Al on In's site in bixbyite In2O3 in Ia-3 (charge +1, spin 1/2, on the In site with 6 O at a mean 2.19 Å, about C2 symmetry, nucleus: In with 6 O at 2.16 to 2.33 Å, 2.33 Å from the atom with the most spin, mean of 2 alike) was studied in r2SCAN on HSE06 geometries (remark: the isotropic part lacks core polarization), where its isotropic ¹¹⁵In hyperfine coupling a equals -39.0 MHz and its axial ¹¹⁵In hyperfine coupling b (A∥ = a + 2b) equals -1.56 MHz.